When the (111) surface of Y$_{2}$Ni$_{6}$B (yttrium nickel boride) (Fm$\bar{3}$m) (t$_{film}$ = 13.4 Å) is calculated with DFT (PBEsol) (remark: doubtful: the average over energy may be far from the value at the Fermi level itself, and can even change the other way), the DOS within ~0.2 eV of E$_{F}$ is 0.508 states/eV per atom. When the (100) surface of W5Ag2 (C2/m) (9.2 Å film) is calculated with WC, the workfunction is 4.5 eV. When the (110) surface of Ag-Au-Sn compound AgAuSn (F$\bar{4}$3m) (t$_{film}$ = 6.8 Å) is calculated with rVV10, the workfunction is 4.6 eV. We ran SevenNet-0+D3(BJ) (machine-learned potential) on a neutral In vacancy defect (site 1 of 2) in In$_{3}$Al$_{2}$N$_{5}$ (indium aluminum nitride) (R$\bar{3}$m) (40-atom supercell, referenced to the pure elements) and found that its formation enthalpy is 1.5 eV. We ran DFT (PBEsol) on the (001) surface of orthorhombic perovskite CaCrO$_{3}$ (t$_{film}$ = 10.5 Å) (remark: not the ground state) and found that its workfunction is 4.6 eV. We ran GLLB-SC on a sheet of As2S2Se (P21/c) (1 layer) and found that its CBM effective mass is 0.69 m_0. When CoPtIr2Ge2Si6 (Pm) is calculated with hybrid DFT (HSE06), the volume is 15 A^3/atom. When Se-site As (site 4 of 4) in TaW$_{3}$S$_{4}$Se$_{4}$ (Cm) (1 out of 8) is calculated with vdW-DF-C09, the DOS within ~0.4 eV of E$_{F}$ is 0.292 states/eV per atom. We ran DFT (r2SCAN) on LuCu2O4 (I41/a) and found that its formation energy from the elements is -1.9 eV atom⁻¹. When the (001) surface of Ca-Ir-Zn compound Ca$_{3}$Ir$_{2}$Zn$_{3}$ (Cmcm) (t$_{film}$ = 22.2 Å) is calculated with DFT (LDA), the workfunction is 3.5 eV. When an isolated sheet of NbSe$_{2}$Cl$_{2}$ (P$\bar{1}$) (1 ML) is calculated with rVV10, the CBM effective mass is 1.63 m_0. When a neutral Hg-on-Se antisite (next to 1 Mg and 3 Zn) in MgHgZnSe3 (P3m1) (24-atom cell, from the pure elements) is calculated with DFT (PBEsol), the formation enthalpy is 2.9 eV.